1. amorphous InGaZnO4 of low density (4.75 g/cm³), O atom (bonded to 2 In, 1 Ga and 1 Zn at 1.85 to 2.31 Å), defect-free, quenched sample 4: r²SCAN with semicore states (remark: such values missed their lab check; a learned potential made the glass) ¹⁷O quadrupole coupling C_Q (eQV_zz/h) 2.46 MHz